Computed values

We ran GGA-PBE on InZrCN (P4/mmm, No. 123) and found that its density of states within about 0.2 eV of the Fermi energy is 0.211 states/eV per atom and its average Fermi velocity is 7.313 10⁵ m/s. We ran HSE06@PBE on an isolated sheet of SnSeS and found that its calculated minimum direct energy gap is 2.086 eV. We ran LDA on an isolated sheet of BiSbSeTe2 (remark: doubtful) and found that its electron affinity (EA) is 4.4 eV. When In3PBi2 (P3m1, No. 156) is calculated with PET-OMat-S (machine-learned potential), the isotropic shear modulus μ (Hill approximation) is 15.73 GPa, the Young's modulus E in the Hill approximation is 40.86 GPa, the C11 is 57.95 GPa, the C12 is 23.99 GPa, the C13 is 18.02 GPa and the C33 is 68.72 GPa. When GaSc4InN6 (C2/m, No. 12) is calculated with GGA-PBEsol, the average electron effective mass is 0.41 m₀. When KBiHf2O6 (Fm-3m, No. 225) is calculated with MACE-MPA-0 (machine-learned potential), the atomic volume is 14 Å^3/atom. We ran PW91 on vanadium digermanide (Pnma, No. 62) and found that its density of states within about 0.4 eV of the Fermi energy is 0.722 states/eV per atom. We ran optB88-vdW on titanium monosilicide (Cmmm, No. 65) (biaxially strained by -4.5% in the (001) plane) and found that its calculated band gap is 0.0 eV. Experiment gives unstrained TiSi (Pnma) a band gap of 0 eV (metallic, no gap).